Computed values

* bare CoSi2(111), ending in a Si-Co-Si trilayer, F atom (bonded to C; one of 6 alike) of intact adsorbed hexafluoroacetylacetone (enol), coverage 0.91 per nm²: PBEsol ΔSCF on r²SCAN+rVV10 geometries (remark: not checked against measurements) core-level F 1s binding-energy shift (relative to F bonded to C in gaseous Hhfac, a mean over 6 such atoms, after adding the adsorbate-free surface's work function) -2.13 eV
* hydroxylated hexagonal La2O3(0001) surface at a coverage of 10.0 OH nm⁻², F atom (bonded to La of the surface; accepting 3 H bonds from O) of reacted XeF2 (split into Xe (with no bond to the surface) and 2 × F (on La)), adsorbate coverage of 0.83 per nm²: HSE06 ΔSCF on r²SCAN+rVV10 geometries (remark: not checked against measurements; one of several forms of this termination; the surface is metastable, as it has a lower form; other products may be lower; a little less sure, as it converged slowly) EB(F 1s) − EB(F 1s, F bonded to Xe in XeF2 gas) -4.80 eV
* hydroxylated monoclinic ZrO2(-111), with 4.5 bridging OH per nm², F atom (bonded to C, and to Zr of the surface) of intact adsorbed hexafluorobutadiene, coverage 0.75 per nm²: HSE06 ΔSCF on r²SCAN+rVV10 geometries (remark: not checked against measurements) F 1s XPS chemical shift with respect to the F atom of gas-phase C4F6 that is bound to C and lies 1.31 Å from its non-hydrogen neighbour -3.42 eV
* adsorbate-free Al (111) facet, F atom (bonded to 2 Al of the surface; one of 2 alike) of reacted ClF3 (split into Cl (on Al) and 3 × F (on Al)), adsorbate coverage of 0.91 per nm²: r²SCAN ΔSCF on r²SCAN+rVV10 geometries (remark: not checked against measurements; other products may be lower) ΔEB(F 1s) + Φ(adsorbate-free surface), relative to the average over 3 F bonded to Cl in gaseous ClF3 -3.49 eV, initial-state part of the F 1s shift (relative to F bonded to Cl in gaseous ClF3, a mean over 3 such atoms, after adding the adsorbate-free surface's work function) -1.22 eV, final-state (screening) part of the F 1s shift (relative to F bonded to Cl in gaseous ClF3, a mean over 3 such atoms, after adding the adsorbate-free surface's work function) -2.27 eV
* bare β-Si3N4(10-10), F atom (in F4W; bonded to W; one of 4 alike) of reacted WF6 (split into F4W (on N) and 2 × F (on Si)), coverage 0.76 per nm²: r²SCAN ΔSCF on r²SCAN+rVV10 geometries (remark: not checked against measurements; other products may be lower; less sure, as electrons probably drifted into a level that the hole pulls down) EB(F 1s) − EB(F 1s, F bonded to W in WF6 gas) -2.73 eV, F 1s core-level shift minus its initial-state part, relative to F bonded to W in gas-phase WF6 -1.74 eV
* pristine monoclinic HfO2(001), F atom (bonded to 2 Hf of the surface) of reacted F2 (split into 2 × F (on Hf)), adsorbate coverage of 0.95 per nm²: r²SCAN ΔSCF on r²SCAN+rVV10 geometries (remark: not checked against measurements; the surface is metastable, as it has a lower form; other products may be lower) F 1s BE shift (reference: F attached to F in F2 vapor) -5.67 eV, initial-state component of the F 1s binding-energy shift with respect to F bonded to one other F in the free F2 molecule -2.77 eV, screening contribution to the F 1s binding energy shift vs. F bonded to F in gaseous F2 -2.90 eV
* α-quartz SiO2(0001) with 9.7 geminal silanols per nm², F atom (bonded to Ti; accepting an H bond from O; one of 4 alike) of intact adsorbed TiF4, coverage 0.70 per nm²: HSE06 ΔSCF on r²SCAN+rVV10 geometries (remark: not checked against measurements) EB(F 1s) − EB(F 1s, F bonded to Ti in TiF4 gas) -2.61 eV
* AlN(10-10) with one OH adsorbed at each top-layer Al site and one H at each top-layer N site, F atom (in F5W; bonded to W; one of 5 alike) of the adsorbed product of the step O-H* + WF6 → O-WF5* + HF, adsorbate coverage of 1.08 per nm²: PBEsol ΔSCF on r²SCAN+rVV10 geometries (remark: not checked against measurements; the surface is metastable, as it has a lower form; the product may have lower forms) EB(F 1s) − EB(F 1s, F bonded to W in WF6 gas) -2.53 eV
* Si(100)-(2×1), with one NH2 and one H on each dimer, and every NH2 on the same side of the row, F atom (bonded to Si of the surface; one of 3 alike) of reacted NF3 (split into N (on Si) and 3 × F (on Si)), coverage 0.85 per nm²: PBEsol ΔSCF on r²SCAN+rVV10 geometries (remark: not checked against measurements; other products may be lower) EB(F 1s) − EB(F 1s, F bonded to N in NF3 gas) -4.53 eV
* adsorbate-free Ru (0001) facet, F atom (bonded to Ta; F-Ta 1.88 Å) of intact adsorbed TaF5, adsorbate coverage of 0.99 per nm²: r²SCAN ΔSCF on r²SCAN+rVV10 geometries (remark: not checked against measurements; a charge-transfer final state, so the main line may lie higher) ΔEB(F 1s) + Φ(adsorbate-free surface), relative to the average over 5 F bonded to Ta in gaseous TaF5 -4.04 eV, final-state (screening) part of the F 1s shift (relative to F bonded to Ta in gaseous TaF5, a mean over 5 such atoms, after adding the adsorbate-free surface's work function) -2.60 eV
* pristine GaN(10-10), F atom (bonded to Ga of the surface; F-surface Ga 1.74 Å) of reacted NF3 (split into N2 (with N from the slab, on Ga) and 3 × F (on Ga)), adsorbate coverage of 1.01 per nm²: PBEsol ΔSCF on r²SCAN+rVV10 geometries (remark: not checked against measurements; other products may be lower) EB(F 1s) − EB(F 1s, F bonded to N in NF3 gas) -5.68 eV
* α-quartz germanium dioxide (P3121), Y–F complex (Y_Ge–F_O), charge -2, atom: F with 1 Ge at 1.97 Å, 1 Y at 2.23 Å and 3 O at 2.44 to 2.51 Å, part of the defect: r²SCAN ΔSCF (remark: such values missed their lab check, which had only other elements) F 1s core-level shift with respect to F_O in the +1 charge state -4.71 eV, initial-state F 1s binding-energy shift with respect to the F_O defect with charge +1 -4.70 eV, final-state screening term in ΔEB(F 1s) relative to F_O(q = +1) -0.01 eV
* bare TiN(100), F atom (bonded to C, and to Ti of the surface) of intact adsorbed CH3F, coverage 0.86 per nm²: PBEsol ΔSCF on r²SCAN+rVV10 geometries (remark: not checked against measurements) ΔBE(F 1s) vs. F bonded to C in CH3F(g) (adsorbate-free surface work function Φ added) -2.23 eV
* 2H-molybdenum disulfide (P63/mmc), P–F complex (P_S–F_S), 2H polytype, at the measured lattice, charge 0, atom: F with 3 Mo at 2.20 to 2.23 Å and 1 S at 2.80 Å, part of the defect: r²SCAN ΔSCF (remark: such values missed their lab check, which had only other elements) F 1s core-level shift with respect to F_S in the -1 charge state 2.06 eV, initial-state F 1s binding-energy shift with respect to the F_S defect with charge -1 1.96 eV, final-state screening term in ΔEB(F 1s) relative to F_S(q = -1) 0.10 eV
* am-Al2O3 with a surface OH concentration of 7.2 per nm², F atom (in a molecule with no bond to the surface; bonded to C; F-C 1.31 Å; one of 4 alike) of intact adsorbed hexafluorobutadiene, adsorbate coverage of 0.90 per nm²: r²SCAN ΔSCF on r²SCAN+rVV10 geometries (remark: not checked against measurements; one small patch, and a learned potential made the glass; the surface is metastable, as it has a lower form) core-level F 1s binding-energy shift relative to F bonded to C in gaseous C4F6, F-C 1.31 Å -1.28 eV, initial-state part of the F 1s shift (relative to F bonded to C in gaseous C4F6, F-C 1.31 Å) -0.19 eV, final-state (screening) part of the F 1s shift (relative to F bonded to C in gaseous C4F6, F-C 1.31 Å) -1.09 eV
* clean anatase TiO2(101), F atom (in F3Si; bonded to Si, and to Ti of the surface) of reacted SiF4 (split into F3Si (on O and Ti) and F (on Ti)), adsorbate coverage of 0.86 per nm²: PBEsol ΔSCF on r²SCAN+rVV10 geometries (remark: not checked against measurements; other products may be lower) EB(F 1s) − EB(F 1s, F bonded to Si in SiF4 gas) -1.92 eV
* (0001)-oriented wurtzite-phase ZnO, surface-hydroxylated to 5.6 bridging OH groups/nm², F atom (bonded to B) of intact adsorbed BF3, adsorbate coverage of 0.92 per nm²: HSE06 ΔSCF on r²SCAN+rVV10 geometries (remark: not checked against measurements; the slab has an unscreened polarization field; a bond of the surface opens) EB(F 1s) − EB(F 1s, F bonded to B in BF3 gas) -5.68 eV
* unpassivated germanium (100) in the p(2×2) tilted-dimer structure, F atom (bonded to C; one of 3 alike) of intact adsorbed CF3COOH, adsorbate coverage of 0.78 per nm²: HSE06 ΔSCF on r²SCAN+rVV10 geometries (remark: not checked against measurements) EB(F 1s) − EB(F 1s, F bonded to C in CF3COOH gas) -2.29 eV